Calculated properties

When amorphous indium tin zinc oxide (In:Sn:Zn = 4:1:1 in atomic ratio) with interstitial hydrogen (averaged over O sites coordinated by 1 In, 2 Sn and 1 Zn) is calculated with r²SCAN (remark: a learned potential made the glass; not checked against measurements), the relative site energy versus the average O site (q = +1) is 0.44 eV. When gaseous AuI2 (name: gold diiodide) is calculated with G0W0@ωB97X-D3(BJ)//ωB97X-D3(BJ) (remark: not checked against measurements), the IE of occupied level 13, numbered from the top with degenerate levels merged is 14.0 eV, the IE of occupied level 14, numbered from the top with degenerate levels merged is 20.9 eV and the IE of occupied level 15, numbered from the top with degenerate levels merged is 21.5 eV. We ran rev-vdW-DF2 on the reaction Al(Me-amd)Cl2* → AlCl2* + Me-amd* on Al-terminated NiAl(100) (Me-amd: N,N'-dimethylacetamidinate) (remark: this method missed its lab check) and found that its activation barrier relative to the adsorbed reactant is 0.73 eV and its Ea,app (from the gas-phase reactant) is -2.77 eV. We ran r2SCAN+rVV10 on the reaction Ge-O + HCl → Ge-Cl + H-O of one molecule with one Ge-O bond in a-GeO2 (pre-reaction complex at one 1.75 Å bond chosen for a low-energy transition state, attacked Ge bonded to 4 O, leaving O bonded to 2 Ge, Ge–O–Ge angle 119°) (remark: a learned potential made the glass) and found that its atoms-in-molecules (AIM) charge on the Ge undergoing attack is 2.51 e, its q_Bader(leaving O) is -1.23 e, its Bader charge of the chlorine from the molecule is -0.36 e and its net atomic charge of the transferred H from Bader analysis is 0.35 e. When a supported Sb_4 cluster on a single layer of MoTe2 (lowest-energy isomer identified, without surface reaction) is calculated with rev-vdW-DF2 (remark: the same calculation in r2SCAN+rVV10 missed its lab check), the −E_form per atom of the adsorbed cluster, relative to isolated adatoms (positive = stable) is 1.99 eV, the energy to remove one atom from the cluster as an isolated adatom is 3.26 eV, the E_bind per atom, free-atom reference (positive = stable) is 2.56 eV and the fragmentation energy, N → 2 + 2 atoms, both fragments adsorbed is 2.85 eV. When HF-induced splitting of In(OH)2(H2O)-AsH2 (InAs model cluster) at its In–As bond under aqueous conditions (2 extra explicit H2O, [etchant] = 1 M, incoming ligand coordinates to the metal first) is calculated with r2SCAN-D4/SMD//B3LYP-D4 (remark: this method missed its lab check; includes the metal's uptake of water; the metal may hold too few waters), the reactant-complex free energy at 25 °C, referenced to the free reactants is -25.6 kJ/mol, the free energy of the In–F bond-forming transition state TS1 relative to the isolated reactants at 25 °C is -6.9 kJ/mol, the Gibbs free energy at 25 °C of intermediate Int1 (after the metal binds a new ligand other than water, before bond cleavage) referenced to the infinitely separated reactants is -41.7 kJ/mol, the Gibbs free energy of TS2 (2 H transfers) relative to the separated reactants at 25 °C is 49.4 kJ/mol, the ΔG of the second intermediate vs. separated reactants (bond intact, new ligand other than H2O on the metal, 25 °C) is 12.3 kJ/mol and the Gibbs free energy of TS3 (In-As bond cleavage) relative to the separated reactants at 25 °C is 21.5 kJ/mol. When a free-standing (110) film of 2 cation layers cut from rutile (P42/mnm) SnO2 (bare) is calculated with HSE06 on r2SCAN+rVV10 geometries (remark: not checked against measurements; the k-mesh can miss a band edge), the ionisation energy (mean of both faces) is 8.93 eV, the χ (mean of both faces) is 6.20 eV and the calculated electronic band gap (counting any surface states) is 2.7 eV. We ran r2SCAN + T-matrix on vanadium substituting for Ga in rhombohedral indium gallium zinc oxide (space group R3m, rhombohedral) (ordered structure, +2 charge state) (remark: not checked against measurements; the defect's scattering is probably a little low; a charged defect's resonance can depend on the cell's size; the real, disordered material conducts heat much less well) and found that its lowest resonance frequency of phonon scattering from scattering phase shifts, sharp and broad resonances alike is 5.0 THz. When C substituting for Ta (C_Ta) in Aurivillius-phase strontium bismuth tantalate (space group Cmc21, orthorhombic) is calculated with DD-RSH-CAM (remark: this method missed its lab check), the (3+/2+) defect level above the top of the valence band is 1.60 eV, the (3+/2+) defect level below the bottom of the conduction band is 2.83 eV, the (2+/-) defect level above the top of the valence band is 1.66 eV and the (2+/-) defect level below the bottom of the conduction band is 2.78 eV. We ran r2SCAN with semicore states on a Ga atom (bonded to 4 O at 1.81 to 1.88 Å) (the lower in coupling of 2 such) in a-InGaO (In:Ga = 1:1) (quenched, defect-free, sample ID 7) (remark: such values missed their lab check; a learned potential made the glass) and found that its nuclear quadrupole coupling constant C_Q of ⁷¹Ga is 17.0 MHz. We ran LC-ωPBE-D3(BJ)/SMD//B3LYP-D4 on the aqueous cleavage, by acid hydrolysis with H3O⁺, of the In-O bond of In(OH)2(H2O)-OSi(OH)3 in a cluster model of indium silicate (explicit solvation by 3 extra waters, 1 molar etchant, hydrolytic mechanism) (remark: this method missed its lab check; includes the metal's uptake of water; the metal may hold too few waters; forms with a further bridge, which can be much lower, were left out) and found that its relative free energy of the product complex (PC) at 25 °C, with the sum of the isolated reactants set to zero is -37.3 kJ/mol. When C on S's site next to Ti on Mo's site in 2H-MoS2 (space group P63/mmc) (2H polytype, at the measured lattice, charge 0, atom: S with 1 C at 2.01 Å, 2 Mo at 2.42 Å and 1 Ti at 2.43 Å, 2.0 Å from the defect) is calculated with PBEsol ΔSCF on r2SCAN geometries (remark: such values missed their lab check, which had only other elements; less sure, as charge may have moved towards the hole), the ΔBE(S 2p) vs. defect-free bulk is 0.50 eV. When a C atom (bonded to 3 H and C; one of 2 alike) of gaseous ethane (C2H6) (isolated molecule) is calculated with CCSD(T) with a fixed core hole on r2SCAN+rVV10 geometries, the EB(C 1s) − EB(C 1s of C bonded to 4 H in gas-phase CH4) is -0.14 eV. When adsorbed MoO2Cl2 on clean TiC(100) (non-dissociative adsorption, θ = 0.82 nm⁻²) is calculated with r2SCAN+rVV10, the E_def(surface) is 1.01 eV, the deformation energy of the adsorbate is 4.42 eV, the interaction energy of the strained adsorbate and surface in the distortion/interaction analysis is -9.05 eV, the non-local dispersion part of the adsorption energy is -0.60 eV, the change in zero-point vibrational energy on adsorption is 0.04 eV and the top harmonic vibrational wavenumber of the adsorbate is 836 cm-1. When the reaction Cl* + H* → HCl(g) (recombinative desorption) at two top atoms that face each other across a trough (Ga-Cl and P-H) on GaP(110), otherwise clean (slab area 1.25 nm² per cell) is calculated with RPBE//r2SCAN+rVV10 (remark: not checked against measurements), the ΔE_rxn (to separated products) is 0.78 eV, the energy change to the adsorbed products, before desorption is 0.84 eV and the desorption energy E_des of the gaseous product is -0.06 eV. We ran PBEsol + spin-orbit coupling + Landauer transport on F at the Σ9 (221)[1-10] symmetric tilt grain boundary in fcc Ir (substituting for Ir, 2.25 solute atoms per nm²) (remark: the same calculation in r2SCAN missed its lab check on pure metals' clean boundaries; may not be converged) and found that its change in specific resistance relative to the clean grain boundary is 0.024 fΩ m², its RA is 0.695 fΩ m², its 1 − T̄ (T̄ = mean electron transmission probability) is 56.6 % and its Landauer conductance per unit area is 0.8133 ×10¹⁵ S/m². We ran rev-vdW-DF2 on an ordered monolayer of the thiol C6HF5S (R-SH → RS* + ½ H2, R = pentafluorophenyl) on bare RuAl(110) surface (coverage 3.19 molecules nm⁻², 2 per surface cell) (remark: this kind of calculation missed its lab check; r2SCAN+rVV10's magnetism here may be an artefact; such tilts were far too large) and found that its tail tilt ⟨θ⟩ from the surface normal is 40.5 deg. When the Al_Ta substitutional defect at the (11-21) twin boundary in WC-type TaN (one solute per 0.66 nm² of boundary area) is calculated with r²SCAN (remark: not checked against measurements; the host has moments that may be an artifact), the change in ideal work of separation per segregant atom, Rice-Wang thermodynamic model, segregant at its most favourable site on either fracture surface (negative if embrittling) is -2.41 eV, the ΔW_sep (solute at its lowest-energy fracture-surface site) is -0.59 J m⁻² and the surface segregation energy from a substitutional site in bulk TaN, solute at its most stable site on either fracture surface (negative if bound) is -3.84 eV. When an O vacancy–Cl complex in the interface region of SiO2 on Si3N4 (0.2 Å into the a-Si3N4 from interface 1) is calculated with r²SCAN (remark: one site in one model; a metastable level in HSE06; the defect moves or rebonds away from this site; the same calculation in HSE06 missed its lab check), the E(0/-1) − EV, with EV of amorphous Si3N4 is 0.90 eV. When the aqueous cleavage, by acid hydrolysis with H3O⁺, of the Zr-O bond of ZrF3-OSi(OH)3 in a cluster model of zirconium silicate (explicit solvation by 3 extra waters, 1 molar etchant, hydrolytic mechanism) is calculated with r2SCAN-D4/SMD//B3LYP-D4 (remark: this method missed its lab check; B3LYP-D4 and ωB97M-V disagree, so the saddle may be misplaced; the metal has fewer neighbors than in many solids, so may react far more easily than its film; the metal may hold too few waters; ωB97M-V's barriers on metals are below measured ones; forms with a further bridge, which can be much lower, were left out), the activation free energy at 25 °C (largest rise from the reactants or any earlier minimum) is 13.4 kJ/mol and the base-10 logarithm of the per-bond Eyring rate in s⁻¹ at 25 °C and an etchant concentration of 1 mol L⁻¹ is 10.5. We ran ωB97M-V/SMD//B3LYP-D4 with no outer waters on the aqueous conversion of [Ce(C2F3O2)(H2O)8]²⁺ (tricapped trigonal prismatic, doublet, ligand bound by 1 carboxyl O) to [Ce(C2F3O2)(H2O)6]²⁺ (square antiprismatic, doublet, ligand bound by 2 carboxyl O) (balanced by liquid water; ligand, in any protonation state: trifluoroacetate) (remark: not checked against measurements) and found that its standard Gibbs energy change at 25 °C is 6.7 kJ/mol. When the band of the antisymmetric C-H stretch of CH3 bonded to N (the 3rd highest in wavenumber of 3 such; 2 modes per cell) at the reacting site after the step SiMe2(NMe2)2 → SiMe2(NMe2)* + NMe2* on clean monoclinic HfO2(-111) surface (supercell cross-section 1.3 nm²) is calculated with GGA-PBEsol (remark: such values missed their lab check in r2SCAN+rVV10; the product may have lower forms), the intensity-weighted ⟨ν̃_harm⟩ is 2861 cm-1. When an O atom (neighbours Zn at 1.94 Å (which has 4 O), Zn at 2.01 Å (4 O), Zn at 2.06 Å (4 O), In at 2.17 Å (6 O)) in amorphous In-Ga-Zn oxide (In:Ga:Zn = 1:3:2) (defect-free, quenched sample 8, 1 eV broadening, energy scale calibrated to ZnO's measured peak) is calculated with LAK with a full core hole on r2SCAN geometries (remark: not checked against measurements; a learned potential made the glass), the O K-edge XAS peak cross-section (1st of 2 peaks) is 1.09 Mb and the peak absorption cross section at the oxygen K edge (2nd peak out of 2) is 0.90 Mb. We ran ωB97M-V//r2SCAN+rVV10 on the etch step COF2(g) → COF (on 1 As) + F (on 1 In) (COF2 breaking its C-F bond) on bare InAs(110) surface (1.57 nm^2 surface supercell) (remark: not checked against measurements) and found that its E_ads of the reactant prior to reaction (more negative = stronger binding) is -0.51 eV and its reaction energy ΔEr from the isolated reactants to the product is -0.99 eV. We ran harmonic transition-state theory on optB88-vdW//rev-vdW-DF2 on the reaction Me-amd* → CH3NC(CH3)NCH2* + H* on Co(0001) (Me-amd: N,N'-dimethylacetamidinate) (remark: the same calculation in rev-vdW-DF2 missed its lab check on barriers) and found that its log10 of the rate constant of the forward reaction in s⁻¹ at 200 °C is 6.9, its log10 of the rate constant of the forward reaction in s⁻¹ at 300 °C is 8.0, its log10 of the rate constant of the forward reaction in s⁻¹ at 400 °C is 8.8 and its log10 of the reverse rate constant in s⁻¹ at 300 °C, per site at unit coverages is 6.7. We ran DLPNO-CCSD(T)/CBS//B3LYP-D4 plus ωB97M-V/SMD solvation on the aqueous cleavage of the Si-N bond of Si(OH)F2-NHSiH3 (a cluster model of silicon nitride) by HO2⁻ (keeping its O-O bond) (3 further explicit waters, etchant at 1 mol/L, associative path) (remark: this method missed its lab check; a deeper minimum may come first, from which it would be higher; ωB97M-V's Si-N barriers are far below those from measured etch rates) and found that its activation free energy at 25 °C (largest rise from the reactants or any earlier minimum) is 49.0 kJ/mol and its base-10 logarithm of the per-bond Eyring rate in s⁻¹ at 25 °C and an etchant concentration of 1 mol L⁻¹ is 4.2. We ran r2SCAN on HSE06 geometries on a C–La defect pair (C_Al–La_Al) in α-aluminum oxide (space group R-3c, rhombohedral) (charge -2, spin 1/2, about C1 symmetry, nucleus: C with 2 O at 1.41 to 1.43 Å, 1 Al at 2.11 Å and 1 La at 2.78 Å, part of the defect and with the most spin) (remark: in a test radical the isotropic part was over 25% off the all-electron value) and found that its isotropic HFCC for ¹³C is 312 MHz and its dipolar part of the ¹³C hyperfine interaction, (A∥ − A_iso)/2 is 87.2 MHz. We ran r2SCAN+rVV10//rev-vdW-DF2 on the step HBr* → Br* + H* on the Al-terminated Al3Ta(110) surface with a Br precoverage of 7.2 nm⁻² (cell cross-section 1.4 nm^2) (remark: the same calculation in rev-vdW-DF2 missed its lab check on clean surfaces' barriers; the layer has a lower arrangement that the search missed; the surface itself rearranges; may include a further rebuilding of the surface; any barrier to entering the layer is left out; the saddle is mainly another motion than the bond's breaking) and found that its Ea,app (from the gas-phase reactant) is 0.04 eV. We ran r²SCAN on an O atom (bonded to 2 Ga and 1 Zn; 3.20 Å from the defect) at an O vacancy (charge 0; the missing O was bonded to 1 Ga and 2 Zn; nearest metals Ga at 1.5 Å, Zn at 1.6 Å, Zn at 1.8 Å, Zn at 2.9 Å and Zn at 3.8 Å) in a-GaZnO (Ga:Zn = 1:1) (remark: such values missed their lab check; a learned potential made the glass) and found that its ¹⁷O quadrupolar coupling constant C_Q is 5.05 MHz and its quadrupolar asymmetry parameter ηQ is 0.39. We ran r2SCAN on r2SCAN+rVV10 geometries on an F atom (bonded to Ge of the surface; F-surface Ge 1.74 Å) of reacted ClF3 (split into ClF (with no bond to the surface) and 2 × F (on Ge)) on Ge(100)(2×1) with 0.5 ML OH and 0.5 ML H paired on each dimer, with OH confined to one side of the row (at a coverage of 0.78/nm²) (remark: other products may be lower) and found that its ground-state Bader charge of F is -0.70 e, its Bader charge on F in the core-hole state, including the charge of the hole is 0.01 e and its Bader electrons gained by the adsorbate upon core-hole creation (overestimates the charge transfer) is 0.30. When gaseous ZrCl3(dmp) (name: trichloro(3-dimethylaminopropyl)zirconium) is calculated with binary-encounter-Bethe (BEB) theory on G0W0 levels//ωB97X-D3(BJ) (remark: not checked against measurements), the total cross section for ionization by electron impact at 70 eV is 31.5 Å², the total cross section for ionization by electron impact at 100 eV is 30.4 Å², the total cross section for ionization by electron impact at 200 eV is 23.7 Å², the total cross section for ionization by electron impact at 500 eV is 13.7 Å² and the total cross section for ionization by electron impact at 1000 eV is 8.28 Å². When a Li–Si defect pair (Li_Ga–Si_Ga) in wurtzite gallium nitride (space group P63mc, hexagonal) (charge +1, spin 1, about C1 symmetry, nucleus: Ga with 4 N at 1.93 to 1.98 Å, 1.94 Å from the atom with the most spin) is calculated with r2SCAN on HSE06 geometries (remark: the isotropic part lacks core polarization; in a test radical the isotropic part was over 25% off the all-electron value), the gallium-69 contact hyperfine constant is -56.1 MHz and the axial hyperfine coupling constant b of ⁶⁹Ga (with A∥ = a + 2b) is 0.96 MHz.